DFT results

PET-OMat-S (machine-learned potential) run on Al4Au8Ca3Sr (Imm2, #44) finished: G_Hill = 28.76 GPa, E_VRH = 72.20 GPa, maximum zone-centre vibrational frequency of the computational cell = 280.9 cm-1, ΔE_mix vs. P63/mmc CaAu2Al and P63/mmc SrAu2Al = 10.36 meV/atom, Poisson's ratio (Hill) = 0.255, longitudinal sound velocity vl (polycrystalline) = 3.151 km s⁻¹
HSE06 hybrid DFT run on CuAgK2F6 (I4/mmm, #139) finished: DOS within ~0.4 eV of EF = 0.236 states/eV per atom
DFT (PBEsol) run on Pt4SeS3O16 (Imm2) (remark: doubtful: the cell isn't fully relaxed) finished: enthalpy of formation = -0.65 eV atom⁻¹
r2SCAN meta-GGA run on Ca2Mg2CuP3 (P63/mmc) finished: a = 4.142 Å, c = 21.79 Å
EAM (force field) run on 4H-silver (10-11), d_slab = 9.0 Å finished: surface energy = 0.68 J/m²; vs measured: Ag (Fm-3m): mean surface energy = 1.14 J/m²
HSE06 hybrid DFT run on Zn3Cd2SSe4 (R3m, #160), substitutional gallium on the cadmium site (next to 3 S and 1 Se), substituted fraction x = 1/8 (remark: doubtful) finished: substitutional energy = 1.30 eV
HISS run on FeC6N6H8O2 (C2/m), S substituting for O, 1 in 4 finished: calculated electronic gap between occupied and empty levels = 4.474 eV, net magnetic moment of the simulation cell (spin only) = 8 μ_B, maximum site-projected spin moment = 3.650 μ_B
AM05 run on NbTiHf2Si8 (C222, #21), substitutional scandium on the hafnium site, substituted fraction x = 1/8 (remark: doubtful: it includes the strain energy of another functional's geometry) finished: substitutional energy = 0.45 eV
r2SCAN meta-GGA run on Al3InAu4Ca2 (P-4m2, #115) finished: a = 4.437 Å, c = 10.68 Å
r2SCAN meta-GGA run on Fe2LaKO6 (P4/mmm, #123) finished: a = 3.844 Å, c = 7.649 Å
HSE06 hybrid DFT run on Al5Ga2As7 (Imm2, #44), neutral aluminum self-interstitial, 28-atom supercell finished: calculated electronic gap between occupied and empty levels = 0.000 eV
PET-OMat-S (machine-learned potential) run on RuIr2Co (Cm) finished: G_Hill = 127.1 GPa, E_VRH = 327.4 GPa, Poisson's ratio (Hill) = 0.288, longitudinal sound velocity vl (polycrystalline) = 5.050 km s⁻¹, polycrystalline transverse sound velocity = 2.757 km s⁻¹, Debye temperature from elastic wave velocities = 384.3 K
r²SCAN+SOC run on PtTi6Te2 (P-62m, #189), neutral vacancy on the tellurium sublattice, 27-atom host supercell, chemical potentials taken from the elemental phases (remark: doubtful: it includes the strain energy of another functional's geometry) finished: energy of formation = 4.15 eV
SevenNet-l3i5 (machine-learned potential) run on NiCrN2 (I-42d, #122) finished: G_Hill = 27.22 GPa, E_VRH = 76.51 GPa, elastic stiffness coefficient c11 = 176.4 GPa, elastic stiffness coefficient c12 = 110.8 GPa, elastic stiffness coefficient c13 = 113.6 GPa, elastic stiffness coefficient c33 = 180.6 GPa
r2SCAN meta-GGA run on Ru6TiSi5 (010) (Cmmm, #65), d_slab = 12.4 Å finished: average nearest-neighbor distance ⟨dNN⟩ = 2.482 Å, distance between the top and bottom atomic planes of the slab = 10.54 Å, smallest interatomic separation = 2.442 Å
r2SCAN meta-GGA run on Zn2V3N (001) (P4132, #213), d_slab = 8.1 Å finished: average nearest-neighbor distance ⟨dNN⟩ = 2.098 Å, distance between the top and bottom atomic planes of the slab = 7.310 Å, smallest interatomic separation = 1.804 Å
SCAN run on VMgSiO5 (Cc, #9), neutral silicon antisite on the vanadium site, 32-atom supercell finished: net magnetic moment of the simulation cell (spin only) = 3 μ_B, maximum site-projected spin moment = 1.011 μ_B
TASK run on AlAu2Ti, thin (110)-oriented layer, film thickness ~9 Å (remark: doubtful) finished: electron work function = 4.11 eV
MACE-MPA-0 (machine-learned potential) run on NiHf (P31m) finished: atomic volume = 16.2 Å³ per atom
r²SCAN+rVV10+SOC run on K2RbI3 (P-3m1, #164) finished: conduction-band effective mass = 0.34 m0
r2SCAN meta-GGA run on SrHOI (C2/m, #12), substitutional lanthanum on the strontium site, substituted fraction x = 1/8 finished: a = 12.19 Å, cell length b = 4.422 Å, c = 7.464 Å, per-atom volume change ΔV/V0 = -0.270 %
PET-OMat-S (machine-learned potential) run on ordered Sr1.75Ca0.25Ni (P1, #1) finished: G_Hill = 10.41 GPa, E_VRH = 25.35 GPa, maximum zone-centre vibrational frequency of the computational cell = 216.8 cm-1, ΔE_mix vs. C2/m Ca2Ni and C2/m Sr2Ni = 3.879 meV/atom, Poisson's ratio (Hill) = 0.218, longitudinal sound velocity vl (polycrystalline) = 2.858 km s⁻¹
r2SCAN meta-GGA run on NaRbSe (P4/nmm, #129), neutral selenium self-interstitial, 24-atom host supercell, chemical potentials taken from the elemental phases finished: energy of formation = 0.68 eV
HSE06+D3 run on CaO4Cl2 (Ccce, #68) finished: calculated band gap = 4.59 eV
r2SCAN meta-GGA run on GaRh2Mn (Fm-3m, #225) finished: a = 6.020 Å
HSE06 hybrid DFT run on ScLa3Mg4 (P4/mmm, #123) finished: DOS within ~0.4 eV of EF = 0.832 states/eV per atom
HSE06 hybrid DFT run on ordered In0.5Ga0.5F3 (P-31c, #163), neutral hydrogen interstitial, 48-atom host supercell, chemical potentials taken from the elemental phases (remark: doubtful: it includes the strain energy of another functional's geometry) finished: energy of formation = 2.36 eV
r2SCAN meta-GGA run on La2TeH4 (R-3m, #166), substitutional phosphorus on the tellurium site, x_P = 14.3% (remark: doubtful) finished: maximum site-projected spin moment = 0.528 μ_B
HSE06 hybrid DFT run on K2TeBr4I2 (I4/m), Bi substituting for Te, 1 in 4 (remark: doubtful: it includes the strain energy of another functional's geometry) finished: substitutional energy = -0.56 eV
r²SCAN+rVV10 run on SnGeSb4Te8 (C2/m, #12), two-dimensional structure, 1-layer (remark: doubtful: two programs disagree under rev-vdW-DF2) finished: cleavage energy Ecl = 0.31 J/m²
r2SCAN meta-GGA run on ordered Ge0.8Sn0.2 (C2/m, #12) finished: DOS within ~0.4 eV of EF = 0.035 states/eV per atom
optPBE-vdW run on Ba2Cu4Zn5 (C2/m) finished: DOS within ~0.4 eV of EF = 0.455 states/eV per atom